Calculated properties

non-crystalline In–Ga–Zn oxide with [In]:[Ga]:[Zn] = 2:3:1, In atom (bonded to 5 O; 3.66 Å from the defect) at an O vacancy holding one H (charge +1; as H on metal; the missing O was bonded to 2 In and 2 Ga; nearest metals Ga at 1.9 Å, Ga at 2.4 Å, In at 2.4 Å, In at 2.8 Å and In at 3.4 Å) by r²SCAN (remark: not checked against measurements; a learned potential made the glass; without the cell's charged background, about 0.2 eV higher per unit of positive charge; with the core hole its sign may differ) => initial-state In 1s core-level shift (CLS) from the mean In binding energy in the defect-free film 0.16 eV, In 1s binding energy shift without final-state effects, relative to the same atom in the absence of the defect -0.03 eV
amorphous In-Ga oxide (In:Ga = 1:2), In atom (bonded to 6 O; 3.23 Å from the defect) at interstitial H (charge -1; as a hydroxyl; nearest metals Ga at 2.4 Å, Ga at 2.5 Å, Ga at 2.7 Å, Ga at 2.8 Å and In at 3.2 Å) by r²SCAN (remark: not checked against measurements; a learned potential made the glass; it may ionize in a larger cell; metals trap two of the electrons, and in HSE06 such forms are almost never as stable as charge +1; without the cell's charged background, about 0.2 eV higher per unit of positive charge; with the core hole its sign may differ) => initial-state In 1s core-level shift (CLS) from the mean In binding energy in the defect-free film -0.28 eV, In 1s binding energy shift without final-state effects, relative to the same atom in the absence of the defect 0.11 eV